First-principles data

When Al-site Ge (GeAl) (site 2 of 2) in D022 NbAl3 (I4/mmm) (1/27 substitution) is calculated with MS-B86bl (remark: doubtful: it includes the strain energy of another functional's geometry), the energy of substitution is 0.45 eV.
When Ga-site Sn (SnGa) (site 3 of 7) in monoclinic Ga7 P5 Sb2 (Cm) (1/21 substitution) is calculated with GGA-PBEsol, the energy of substitution is 1.24 eV.